{"compound": "amorphous indium gallium zinc oxide with an atomic ratio of In:Ga:Zn = 4:1:1", "system": "O atom (bonded to 2 In and 1 Ga; 1.80 Å from the defect) at an O vacancy holding one H (charge -1; as H on metal; the missing O was bonded to 2 In and 2 Ga; nearest metals Ga at 1.8 Å, Ga at 2.2 Å, In at 2.3 Å, In at 2.3 Å and Ga at 3.4 Å)", "method": "DFT (r2SCAN)", "remark": "such values missed their lab check; a learned potential made the glass; the structure isn't a minimum in HSE06; it may ionize in a larger cell; metals trap two of the electrons, and in HSE06 such forms are almost never as stable as charge +1", "¹⁷O C_Q [MHz]": 6.09, "quadrupole asymmetry parameter η": 0.06}
{"compound": "amorphous InGaZnO4 (cooled at 3 K/ps)", "system": "O atom (bonded to 3 In and 1 Zn; 3.68 Å from the defect) at interstitial H (charge -1; as a hydroxyl; nearest metals Ga at 2.3 Å, Zn at 2.5 Å, Zn at 2.6 Å, In at 3.0 Å and Zn at 3.1 Å)", "method": "LAK on r2SCAN geometries", "remark": "such values missed their lab check; a learned potential made the glass; it may ionize in a larger cell; metals trap two of the electrons, and in HSE06 such forms are almost never as stable as charge +1", "¹⁷O C_Q [MHz]": -1.81}
{"compound": "amorphous InZnO_x (In/Zn = 1/3)", "system": "O atom (bonded to 2 In and 2 Zn; 2.85 Å from the defect) at interstitial H (charge -1; as H on metal; nearest metals Zn at 1.6 Å, Zn at 1.9 Å, In at 2.9 Å, Zn at 3.0 Å and Zn at 3.0 Å)", "method": "LAK on r2SCAN geometries", "remark": "such values missed their lab check; a learned potential made the glass; usually not the lowest form at this charge; the sign means little, as η is near 1", "¹⁷O C_Q [MHz]": -1.77}
{"compound": "amorphous In-Ga-Zn oxide (In:Ga:Zn = 5:1:3)", "system": "O atom (bonded to 1 In and 2 Ga; 2.80 Å from the defect) at interstitial H (charge -1; as a hydroxyl; nearest metals Ga at 2.4 Å, Ga at 2.6 Å, Zn at 2.6 Å, In at 2.7 Å and In at 2.8 Å)", "method": "LAK on r2SCAN geometries", "remark": "such values missed their lab check; a learned potential made the glass; it may ionize in a larger cell; metals trap two of the electrons, and in HSE06 such forms are almost never as stable as charge +1; includes a lasting rearrangement of the glass", "¹⁷O C_Q [MHz]": 3.99}
{"compound": "amorphous indium gallium zinc oxide with an atomic ratio of In:Ga:Zn = 2:2:1", "system": "O atom (bonded to 1 In and 2 Ga; 2.62 Å from the defect) at interstitial H (charge +1; as a hydroxyl; nearest metals Ga at 2.3 Å, Ga at 2.5 Å, Ga at 2.5 Å, In at 2.6 Å and Zn at 3.0 Å)", "method": "HSE06 on r2SCAN geometries", "remark": "such values missed their lab check; a learned potential made the glass; the sign means little, as η is near 1", "¹⁷O C_Q [MHz]": -4.79}
{"compound": "amorphous indium gallium zinc oxide with an atomic ratio of In:Ga:Zn = 2:1:1", "system": "O atom (neighbours Ga at 1.83 Å (which has 3 O), Zn at 1.93 Å (4 O), Zn at 1.99 Å (5 O); 2.6 Å from the defect) at an O vacancy holding one H (charge -1; as H on metal; the missing O was bonded to 2 In and 1 Ga; nearest metals In at 1.9 Å, Ga at 2.1 Å, In at 2.3 Å, Zn at 2.7 Å and Zn at 3.2 Å)", "method": "DFT (r2SCAN)", "remark": "such values missed their lab check; a learned potential made the glass; it may ionize in a larger cell; metals trap two of the electrons, and in HSE06 such forms are almost never as stable as charge +1; the sign means little, as η is near 1", "¹⁷O C_Q [MHz]": 3.60, "quadrupole asymmetry parameter η": 0.95}
{"compound": "amorphous In-Ga-Zn oxide (In:Ga:Zn = 5:1:6)", "system": "O atom (bonded to 1 In and 2 Zn at 1.91 to 2.04 Å), defect-free, quenched sample 3", "method": "r2SCAN with semicore states", "remark": "such values missed their lab check; a learned potential made the glass", "¹⁷O C_Q [MHz]": 4.36}